First-principles data

[r²SCAN] Mg3ZnS4 in P-43m: calculated direct band gap = 3.58 eV
[r²SCAN] MgCo2O4 in Fd-3m, (311) surface, no spin (remark: may be polar): surface formation energy = 2.3 J m-2